Computed values

| compound | symmetry | system | theory | result |
|---|---|---|---|---|
| MoWS2Se2 | Cm | nanosheet, thickness 1 layer | DFT-LDA | ionization energy 5.7 eV |
| In2GaAlP4 | P3m1 | Hg substituting for Al, 1 in 4 | PET-OMat-S+D3(BJ) (machine-learned potential) | energy of substitution 1.9 eV |